Compound & Space group & Case & Method & Remark & Result \\
\hline
bare m-HfO2(-111) surface & - & surface Hf atom (bonded to 5 O, and to Cl of the adsorbate; 0.7 Å below the adsorbate-free surface's top heavy atom) beside the adsorbed product of the step SiCl3* → SiCl2* + Cl* (earlier: Si2Cl6 dissociates at its bond to SiCl3; SiCl3 = trichlorosilyl), at a coverage of 0.76/nm² & HSE06 ΔSCF on r2SCAN+rVV10 geometries & its lab check passed, but had no case like this; the product may have lower forms; less sure for a transition metal in a compound & Hf 4f7/2 BE shift from the substrate signal -0.11 eV \\
an O vacancy with added H near the interface of Hf0.5Zr0.5O2/SiO2 on Si(001) & - & 0.1 Å into the amorphous Hf0.5Zr0.5O2 from interface 2, the first interface of SiO2 with Hf0.5Zr0.5O2 & TASK & one site in one model; the passivant doesn't stay bonded at the defect; includes a wider rearrangement of the stack; its depth differs with its charge; the same calculation in HSE06 missed its lab check & defect level (+3/+1) above E_V of silicon 0.98 eV \\
adsorbate-free GaSb(110) & - & reaction NH2N(CH3)2(g) → NH2* + N(CH3)2* (dissociative adsorption; NH2 goes to the Sb atom and N(CH3)2 to the Ga atom) at two bonded surface atoms (bare Ga and bare Sb), 1.58 nm² supercell & HSE06-D3(BJ)//r2SCAN+rVV10 & not checked against measurements & adsorption energy prior to reaction, negative for binding -1.41 eV; energy change on going from the separated reactants to the product -1.46 eV \\
hexagonal La2O3 & P-3m1 & Ge_La-Y_La complex, ground-state configuration in each charge state & r2SCAN & not checked against measurements & charge-state +1 relaxation volume, Fermi level pinned to the valence band edge -5.7 Å^3; ΔV_rel (q = +1, E_F = E_C) -5.4 Å^3; rate of change of the formation energy with equibiaxial tensile strain in (001), charge +1, Fermi level at the top of the valence band 347 meV/%; rate of change of formation energy with axial tensile strain, stress applied along [100] only, charge +1, electron chemical potential at the valence band maximum 66 meV/% \\
amorphous In-Ga-Zn-O (In:Ga:Zn = 10:1:1) & - & H atom (neighbours Ga at 1.64 Å (which has 4 O), In at 2.16 Å (5 O); nearest O at 2.61 and 2.66 Å) at an O vacancy holding one H (charge 0; as H on metal; the missing O was bonded to 3 In and 1 Ga; nearest metals Ga at 1.8 Å, In at 2.3 Å, In at 2.5 Å, In at 2.8 Å and In at 3.5 Å) & LAK on r2SCAN geometries & a learned potential made the glass; it may ionize in a larger cell; this form is never the stable one in HSE06 & s-projected atomic spin population (PAW sphere) 0.006 electrons \\
amorphous In-Ga-Zn-O (In:Ga:Zn = 1:4:1) & - & O atom (of a hydroxyl; neighbours Ga at 1.92 Å (which has 5 O), Ga at 1.92 Å (5 O); H at 0.973 Å; 0.97 Å from the defect) at an O vacancy holding two H (charge +2; as one H on metal and a hydroxyl; the missing O was bonded to 2 Ga and 1 Zn; nearest metals Ga at 1.8 Å, Ga at 1.9 Å, Zn at 2.6 Å, Ga at 2.9 Å and Ga at 3.7 Å) & r2SCAN ΔSCF & a learned potential made the glass; without the cell's charged background, about 0.2 eV higher per unit of positive charge & ΔBE(O 1s) relative to the O mean in the defect-free film 1.71 eV \\
the reaction SiH4* → SiH3* + H* on Co/Si-terminated CoSi(100) precovered with 3.4 CH2CHCH2 per nm² & - & 1.17 nm² cell & optB88-vdW//rev-vdW-DF2 & not checked against measurements; the layer rearranges into a higher form than its reference, and a lower one may exist; it may split as it lands & energy of reaction with all species adsorbed separately -0.08 eV \\
amorphous Ga-Zn oxide (Ga:Zn = 1:1) & - & O atom (neighbours Ga at 1.91 Å (which has 4 O), Ga at 1.94 Å (4 O), Zn at 2.03 Å (4 O), Zn at 2.19 Å (3 O); 3.31 Å from the defect) at an O vacancy holding one H (charge 0; as H on metal; the missing O was bonded to 1 Ga and 3 Zn; nearest metals Zn at 1.7 Å, Zn at 2.0 Å, Ga at 2.2 Å, Zn at 2.7 Å and Zn at 3.0 Å) & r2SCAN & a learned potential made the glass; it may ionize in a larger cell; this form is never the stable one in HSE06 & s-projected atomic spin population (PAW sphere) 0.006 electrons; on-site p spin magnetisation within the PAW radius 0.034 electrons \\
monoclinic ZrO2 & P21/c & Os on Zr's site, charge -3, spin 1/2, about C1 symmetry, nucleus: Zr with 7 O at 2.06 to 2.22 Å, 3.55 Å from the atom with the most spin & HSE06 & hardly checked against measurements for such a metal; this charge is never the stable one; the isotropic part lacks core polarization & anisotropic component (A∥ − A_iso)/2 of the ⁹¹Zr hyperfine tensor -0.82 MHz \\
SiO2 & - & recoiling Si atom, α-quartz structure, bonded to 4 O, 180-atom cell at 0 K, kicked about 3° off [0001], 42° from pointing at a bonded neighbour, on a line that passes 0.9 Å from the O atom 4.3 Å ahead & r2SCAN molecular dynamics & - & maximum kinetic energy of any atom other than the PKA at a recoil energy of 42.8 eV 4.5 eV; maximum kinetic energy of any atom other than the PKA at a recoil energy of 46.9 eV 4.6 eV; maximum kinetic energy of any atom other than the PKA at a recoil energy of 51.4 eV 4.9 eV \\
Ni-Al compound NiAl & Pm-3m & vacancy-assisted Re migration, Ni-substitutional, in a pair with V_Ni, rich limits at Δμ_i = 0 or zero vacancy formation energy, whichever is reached first, without other compounds & optB86b-vdW on r2SCAN geometries & the same calculation in r2SCAN missed its lab check; diffusion in real samples may be far faster & diffusion activation energy at the equilibrium vacancy concentration under Ni-rich conditions 4.40 eV; diffusion activation energy at the equilibrium vacancy concentration under Al-rich conditions 3.34 eV \\
GaN(10-10), with one NH2 on each top Ga and one H on each top N & - & band of the antisymmetric N-H stretch of weakly hydrogen-bonded NH2 bonded to Ga (one mode per cell) at the reacting site after the step N-H* + HfCl4 → N-HfCl3* + HCl, 1.0 nm² cell & PBEsol & the product may have lower forms & harmonic vibrational frequency 3428 cm⁻¹ \\
α-Al2O3 & R-3c & Pt on Al's site, net spin 2 μB at charge -1 and 1 μB at charge -2 & DD-r2SCAN & one charge is never the lowest (negative U); such values missed their lab check & vertical photoluminescence energy for electron capture at charge -1 1.03 eV; vertical optical transition energy for electron ionization at q = -2 5.24 eV; E_em^vert (h⁺ capture, initial q = -2) 4.90 eV; E_opt (vertical), hole photoionization to the valence band from charge -1 9.12 eV \\
C on O's site with added H near the interface of amorphous Al2O3 on amorphous InGaZnO4 & - & 1.2 Å into the amorphous InGaZnO4 from interface 1 & HISS & one site in one model; includes a wider rearrangement of the stack; the passivant doesn't stay bonded at the defect; not checked against measurements & binding energy E_b referenced to an isolated H atom, positive for a bound state, with the defect charge unchanged at +2 2.84 eV; binding energy E_b referenced to an isolated H atom, positive for a bound state, with the defect charge unchanged at +1 2.79 eV \\
pristine Mo(110) & - & C atom (in C14H20HfO; bonded to H and 2 C, and to 2 Mo of the surface; one of 3 alike) of reacted Hf(MeCp)2Me(OMe) (rearranged), at a coverage of 0.65/nm² & r2SCAN ΔSCF on r2SCAN+rVV10 geometries & not checked against measurements; other products may be lower & core-level C 1s binding-energy shift (relative to C bonded to H, 2 C and Hf in gaseous Hf(MeCp)2Me(OMe), a weighted mean over 8 such atoms, after adding the adsorbate-free surface's work function) -1.08 eV; initial-state part of the C 1s shift (relative to C bonded to H, 2 C and Hf in gaseous Hf(MeCp)2Me(OMe), a weighted mean over 8 such atoms, after adding the adsorbate-free surface's work function) 1.45 eV; final-state (screening) part of the C 1s shift (relative to C bonded to H, 2 C and Hf in gaseous Hf(MeCp)2Me(OMe), a weighted mean over 8 such atoms, after adding the adsorbate-free surface's work function) -2.53 eV \\
Bi adatom on bare InP(110) & - & - & PBEsol & the same calculation in r2SCAN+rVV10 missed its lab check on metal adatoms & adatom adsorption energy, E_ads = E(slab+atom) − E(slab) − E(atom) -2.141 eV \\
AlN(0001) with 75% OH and 25% H2O on the top-layer Al sites & - & Cl atom (bonded to Mo; one of 2 alike) of intact adsorbed MoO2Cl2, at a coverage of 1.00/nm² & r2SCAN ΔSCF on r2SCAN+rVV10 geometries & not checked against measurements; the slab has an unscreened polarization field; the surface is metastable, as it has a lower form; less sure, as electrons probably drifted into a level that the hole pulls down & Cl 2p3/2 binding energy minus that of Cl bonded to Mo in gaseous MoO2Cl2 -2.70 eV; final-state contribution to the Cl 2p3/2 core-level shift relative to Cl bonded to Mo in gas-phase MoO2Cl2 -1.22 eV \\
Ir(acac)(CO)2 adsorbed on Ir(211) precovered with 1.6 acac per nm² & - & 1.82 nm² cell, acac: acetylacetonate & rev-vdW-DF2 & the layer rearranges into a higher form than its reference, and a lower one may exist; the layer has a lower arrangement that the search missed; the search may have missed a lower arrangement of the layer & max. Ir-C bond length (adsorbate) 2.12 angstrom \\
F-covered Rh(111) at a coverage of 12.1 F atoms/nm², starting from the clean surface & - & 0.75 nm² supercell & r2SCAN+rVV10 & a rebuilt layer, which a real surface needn't reach; r2SCAN+rVV10's magnetism here may be an artefact & mean q_Bader(Rh) before modification, lifted surface Rh bonded to 4 added F atoms -0.05 e; mean net Bader charge after modification, lifted surface Rh atoms bonded to 4 added F atoms 1.22 e \\
bare Ge(100), with buckled dimers (p(2×2)) & - & C atom (bonded to O and 2 C, and to Ge of the surface) of intact adsorbed acetone, coverage 0.78 per nm² & r2SCAN on r2SCAN+rVV10 geometries & - & initial-state Bader charge of C (no core hole) 0.35 e; final-state Bader charge of C, including the core-hole charge -0.61 e; adsorbate Bader electron gain in the core-hole state (overstates charge transfer) 0.64 \\
cubic Y2O3 & Ia-3 & Al on Y's site next to interstitial H, charge +2, spin 1/2, on the Y site with 6 O at a mean 2.28 Å, about C1 symmetry, nucleus: Y with 6 O at 2.19 to 2.41 Å, 2.32 Å from the atom with the most spin & DD-PBE0 on HSE06 geometries & - & net spin within the atom's Voronoi cell -0.005 electrons \\
gas-phase protolysis YCp3 + HCl → YCp2Cl + CpH & - & - & PBE0-D3(BJ)//ωB97X-D3(BJ) & the same calculation in ωB97M-V missed its lab check on activation energies & 298 K activation enthalpy for the singlet channel measured from the separated-reactant asymptote -20.9 kJ mol⁻¹ \\